According to r²SCAN+rVV10, CHF₃ adsorbed on the clean α-Al₂O₃(0001) surface (coverage 0.73 per nm², intact) has a net charge of the adsorbed species by Bader partitioning of -0.03 e and a vacuum level shift upon adsorption of -0.07 eV.
At the r²SCAN+rVV10 level, (3-aminopropyl)triethoxysilane adsorbed on α-cristobalite SiO2(101) with 2.4 OSiMe3 and 2.4 OH per nm² (coverage 0.61 per nm², intact) (remark: one of several forms of this termination) shows a net charge of the adsorbed species by Bader partitioning of 0.09 e and a vacuum level shift upon adsorption of -0.22 eV.